When Al₂ScN₃ [P-6m2] (uniaxial strain ε = -0.75% along [1-100]) is calculated with hybrid DFT (HSE06), the average lateral strain is 0.268 %. When Sc₂S [P-3m1] (uniaxial strain ε = +1.2% along [1-100]) is calculated with DFT (r2SCAN), the average lateral strain is -0.307 %.